First-principles data

At the HSE level, HfTiAl2 (P4/mmm) (remark: doubtful: it includes the strain energy of another functional's geometry) shows an E<sub>form</sub> of -0.41 eV atom⁻¹. According to vdW-DF2, NbRu (No. 59) (remark: doubtful: it includes the strain energy of another functional's geometry) has an E<sub>form</sub> of 0.12 eV atom⁻¹.